DFT results

| Formula | Symmetry | System | Functional | Theoretical smallest direct gap [eV] | Energy relative to the unstrained cell [meV/atom] | Shear stress [GPa] |
|---|---|---|---|---|---|---|
| ordered In0.25Ga0.75Te0.5S0.5 | P3m1, no. 156 | +1.12% shear strain between [1-100] and [11-20] | HSE06+D3(BJ) | 0.641 | 0.322 | 0.358 |